{"compound": "monoclinic K6Na6BiAs3 (potassium sodium bismuth arsenide)", "space_group": "No. 8", "method": "EV93", "electron effective mass [m_e]": 0.10}
{"compound": "Al6GaP4As3", "space_group": "R3m", "method": "DFT-r2SCAN", "electron effective mass [m_e]": 0.34}